Computed values

formula, symmetry, system, theory, remark, result
LiInSeS, I212121, -, PBEsol, -, lowest optical phonon at the zone centre (negative if imaginary) 70.42 cm⁻¹
delta-AuSn, -, -, r²SCAN, -, lowest optical phonon at the zone centre (negative if imaginary) 48.98 cm⁻¹
In3GaPAs3, R3m, -, MACE-MPA-0 (machine-learned potential), -, lowest optical phonon at the zone centre (negative if imaginary) 37.70 cm⁻¹
YPd2Ge2, I4/mmm, +1% uniaxial strain along [100], PBEsol, -, lowest optical phonon at the zone centre (negative if imaginary) 73.53 cm⁻¹
Ga3AlAs4, R3m, -, PBEsol, -, lowest optical phonon at the zone centre (negative if imaginary) 48.63 cm⁻¹; mean lattice thermal conductivity at 300 K 29.15 W/(m K); lattice thermal conductivity across the c axis at 300 K 31.68 W/(m K); mean lattice thermal conductivity at 300 K with a single isotope of each element 29.57 W/(m K)
MnAu2Ga, Fm-3m, [110] axis strained uniaxially by -1.2%, MACE-MPA-0 (machine-learned potential), -, lowest optical phonon at the zone centre (negative if imaginary) 71.42 cm⁻¹
RhPt2Sn, P4/mmm, [110] axis strained uniaxially by +2.4%, r²SCAN, -, lowest optical phonon at the zone centre (negative if imaginary) 95.09 cm⁻¹
Cd3HgZn2Te6, Cm, +1% biaxial strain in the (100) plane, HSE06, -, lowest optical phonon at the zone centre (negative if imaginary) 28.19 cm⁻¹
K2Li2TiSe4, C222, -, PBEsol, -, lowest optical phonon at the zone centre (negative if imaginary) 29.17 cm⁻¹; mean electronic relative permittivity 4.497; long-wavelength refractive index (mean over directions) 2.120
TiCo4Cu3, I4/mmm, -, PBEsol, -, lowest optical phonon at the zone centre (negative if imaginary) 143.7 cm⁻¹
NbPt2, Immm, +3% uniaxial strain along [010], HISS, -, lowest optical phonon at the zone centre (negative if imaginary) 103.4 cm⁻¹
ZnAsSe2S, P-1, -, r2SCAN+D3(BJ), -, lowest optical phonon at the zone centre (negative if imaginary) 44.85 cm⁻¹
Cu2Ga2Se3S, C2, -, PET-OMat-S+D3(BJ) (machine-learned potential), -, lowest optical phonon at the zone centre (negative if imaginary) 55.05 cm⁻¹
HfTa2O4, I41/amd, -, PBEsol, -, lowest optical phonon at the zone centre (negative if imaginary) -216.6 cm⁻¹
HfZrAg, P4/nmm, -, r²SCAN, -, lowest optical phonon at the zone centre (negative if imaginary) 65.59 cm⁻¹
CaMn2As2, P-3m1, -, HISS, not the ground state, lowest optical phonon at the zone centre (negative if imaginary) 96.61 cm⁻¹
VWRhNi, Pmmm, in the VWRhPt lattice, r²SCAN, -, lowest optical phonon at the zone centre (negative if imaginary) 115.7 cm⁻¹
LaRhSi3, I4mm, -, HSE06, -, lowest optical phonon at the zone centre (negative if imaginary) 133.9 cm⁻¹
KLi2Bi, R-3m, -, PBEsol, -, lowest optical phonon at the zone centre (negative if imaginary) 63.17 cm⁻¹; mean lattice thermal conductivity at 300 K 1.486 W/(m K); lattice thermal conductivity across the c axis at 300 K 1.966 W/(m K); mean lattice thermal conductivity at 300 K with a single isotope of each element 1.508 W/(m K)
NbRhCu, I4mm, -, PBEsol, -, lowest optical phonon at the zone centre (negative if imaginary) 132.8 cm⁻¹
GaSiO3, P-31m, +1.5% [0001]/[11-20] shear strain, r2SCAN+D4, -, lowest optical phonon at the zone centre (negative if imaginary) 190.2 cm⁻¹; mean electronic relative permittivity 3.294; long-wavelength refractive index (mean over directions) 1.815
Hf2GeN, P63/mmc, "+2.4% biaxial strain parallel to (0001), zero out-of-plane strain", r²SCAN, -, lowest optical phonon at the zone centre (negative if imaginary) 60.20 cm⁻¹
MnZn12, Im-3, -, PBEsol, -, lowest optical phonon at the zone centre (negative if imaginary) 62.19 cm⁻¹
MgCdHgTe3, Cm, -, PET-OMAD-S (machine-learned potential), -, lowest optical phonon at the zone centre (negative if imaginary) 20.20 cm⁻¹